Simulation summary

β-gallium oxide in C2/m, No. 12, Ga-site Sr (Sr_Ga), Ga site in a shell of 6 O, mean radius 2.00 Å, charge states +2 and +1 with net moments of 1 μB and 2 μB respectively / DD-r²SCAN (remark: the same atoms are lower as another defect; the spin is unsure; may be a broken-symmetry spin state; the carrier's state changes on the way, so the curve is extrapolated; such barriers missed their lab check, and real ones can be far lower) / Marcus capture barrier (electron capture at charge +2) 2.20 eV